## HfZrO4 (P21/m), (010) surface, 5.4 Å film
LDA results
remark: doubtful: the cell's symmetry or starting geometry may have kept it from a lower structure
electron affinity: 2.9 eV

## ZrHfSe2S2, atomically thin sheet
optB88-vdW results
electron affinity: 5.5 eV